| Crystal | Space group | System | Theory | Remark | Result |
|---|---|---|---|---|---|
| gamma-nitrogen (N) | - | 1 GPa | DFT (LDA) | - | mean electron mass 1.14 m_e |
| CoFe5Mn2 | P4mm, tetragonal | - | hybrid DFT (HSE06) | doubtful: it includes the strain energy of another functional's geometry | energy of formation 0.4 eV/atom |